DFT results

Calculations on Cs2NaAlBi2 (Ibam) with HISS yield a calculated band gap by HISS of 1.29 eV and a calculated excess of the least direct gap over the band gap by HISS of 0.06 eV.